subsurface interstitial H beneath the ferromagnetic Ni(100) surface, 1.8 H nm⁻², minimum-energy subsurface site no deeper than 2.15 Å by rev-vdW-DF2 -> smallest of the three hydrogen vibration frequencies in the rigid-lattice approximation 740 cm^-1, H vib. freq. (fixed host, 2nd highest of 3 modes) 797 cm^-1, ν_max(H) (highest of 3 modes, fixed host) 812 cm^-1
saddle point for H migration into the Ru(10-10) surface, the weakest-bound atom of a 10.1 H atoms/nm² adlayer (7 per cell), others kept on the surface, between its most stable site within 2.15 Å below the surface and that 2.15–4.3 Å deep by rev-vdW-DF2 (remark: the saddle leads to a state with another adatom moved) -> ν_⊥(H) (lower of two modes perpendicular to the path, fixed host) 1778 cm^-1, frequency ν of the stiffer of the two H vibrations perpendicular to the diffusion path, host held fixed 1801 cm^-1